formula  space group  system  method  remark  result
Mg2SSe  P3m1  (11-20) surface, 12.5 Å film  DFT-PBE  -  ⟨d<sub>NN</sub>⟩ 2.459 Å; film thickness measured between the outermost atomic centers 10.95 Å; shortest interatomic contact 2.367 Å
TiSi (titanium silicide)  #65  (100) face, 7.2 Å thick  r²SCAN+rVV10  -  E<sub>vac</sub> − E<sub>F</sub> 3.98 eV
fluorite-type Al<sub>2</sub>Pt  -  -  RPBE  -  electronic DOS in a window of about ±0.2 eV centered on the Fermi energy 0.392 states/eV per atom; mean Fermi velocity ⟨v<sub>F</sub>⟩ 9.946 10⁵ m/s
Hf<sub>4</sub>NiP (hafnium nickel phosphide)  #124  (101) face, 8.0 Å thick  DFT-PBEsol  -  calculated electronic band gap 0.00 eV
La4HfZr3O14  R-3m  H substituting for O (next to 2 Zr), 1 in 28  DFT-PBE  doubtful: the cell isn't fully relaxed  total magnetization of the cell 1 Bohr magnetons; largest on-site spin moment 0.101 Bohr magnetons
NbW<sub>2</sub>MoS<sub>8</sub> (niobium tungsten molybdenum sulfide)  #25  neutral V<sub>S</sub> (next to 1 Mo and 2 W), 24-atom simulation cell  rev-vdW-DF2  -  electronic DOS in a window of about ±0.4 eV centered on the Fermi energy 0.284 states/eV per atom
Hf<sub>2</sub>Zr<sub>2</sub>N<sub>3</sub> (hafnium zirconium nitride)  #160  neutral V<sub>Zr</sub> (3-fold site), (0001) biaxial strain ε = -0.8% (indexed on the ordered crystal's axes), 28 atoms per cell  DFT-PBE  -  average outward relaxation of the first-neighbor shell around the defect 0.051 Å; largest displacement of a host atom 0.111 Å
Co4HfZrGe4  Cmmm  -  DFT (LDA)  -  volume per atom 13.9 Å3/atom
GaSe (gallium selenide)  -  neutral Se<sub>Ga</sub> in a sheet, 36-site supercell, μ_Se at the Se-rich limit  WC  doubtful: it includes the strain energy of another functional's geometry  formation energy 1.86 eV
vacancy-ordered double perovskite SnCs<sub>2</sub>Br<sub>6</sub>  -  neutral V<sub>Sn</sub>, 36-atom supercell, elemental reference states  DFT-PBE  doubtful: it includes the strain energy of another functional's geometry  formation energy 6.04 eV
ordered ScIn<sub>0.5</sub>Ga<sub>0.5</sub>O<sub>3</sub>  #146  -  DFT-HSE06  -  calculated electronic band gap 4.95 eV
VTlC2  R3m, No. 160  neutral vacant thallium site (Va_Tl), supercell size: 28 atoms, reference: pure elements  MACE-MPA-0+D3(BJ) (machine-learned potential)  doubtful: it relaxed to a cell whose proportions differ from the given one's by over 8%  formation energy 1.05 eV
MgCd<sub>2</sub>Zn<sub>3</sub>O<sub>6</sub> (magnesium cadmium zinc oxide)  #8  -  DFT-PBEsol  -  directionally averaged hole effective mass (harmonic mean) 0.452 mₑ; Voigt–Reuss–Hill shear modulus 29.66 GPa; modulus of elasticity (Hill average) 82.35 GPa; highest phonon frequency at q = 0 for the cell used in the calculation 558.4 cm-1; ΔH<sub>mix</sub> relative to MgZnO<sub>2</sub> (R3m) and CdZnO<sub>2</sub> (R3m) -3.141 meV per atom; Poisson's ratio (Voigt–Reuss–Hill average) 0.388
TaNb<sub>2</sub>C<sub>3</sub> (tantalum niobium carbide)  #10  neutral V<sub>C</sub> (site 3 of 4), 24-atom supercell, elemental reference states  DFT-PBEsol  -  formation energy 0.50 eV
NaBaPbReO6  F-43m  -  DFT-PBEsol  -  mean electronic dielectric constant ε<sub>∞</sub> 5.925; direction-averaged n(0) 2.434; extraordinary minus ordinary refractive index 0.000
MnAu<sub>4</sub> intermetallic  #87  (110) face, 13.7 Å thick  DFT (LDA)  -  E<sub>vac</sub> − E<sub>F</sub> 5.07 eV